HfO₂(1̄11) (monoclinic, clean surface), N atom (in C6H18N3Zr; bonded to 2 C and Zr) of the adsorbed product of the step Zr(NMe2)4 → Zr(NMe2)3* + NMe2*, coverage 0.76 per nm²
functional: r2SCAN on r2SCAN+rVV10 geometries
remark: the product may have lower forms
ground-state partial charge on N from Bader analysis: -1.30 e
Bader atomic charge q(N) in the core-hole final state, hole charge counted: -1.21 e
Bader electrons gained by the adsorbate upon core-hole creation (overestimates the charge transfer): 0.24